a-HfO₂/a-InGa₃Zn₂O₈ interface with a nearby oxygen vacancy, 6.3 Å into the amorphous InGa3Zn2O8 from interface 1 by HISS (remark: one site in one model; a nearby site is lower; a lower state of another sort isn't counted; a lower structure may be missing; the same calculation in HSE06 missed its lab check) => (+2/0) charge transition level above the VBM of amorphous InGa₃Zn₂O₈ 2.48 eV
H_i point defect near the interface of a-Al₂O₃ on a-InGa₃Zn₂O₈, 2.6 Å into the amorphous Al2O3 from interface 1, bonded to 1 O at charge +1, bonded to 1 Al at charge -1 by HSE06 (remark: one site in one model; a metastable level; this method missed its lab check) => (0/-1) charge transition level above the VBM of amorphous InGa₃Zn₂O₈ 2.33 eV, trap depth below the conduction band of amorphous InGa₃Zn₂O₈, 0/-1 transition 0.53 eV, (0/-1) charge transition level above the VBM of amorphous Al₂O₃ 2.03 eV, trap depth below the conduction band of amorphous Al₂O₃, 0/-1 transition 3.41 eV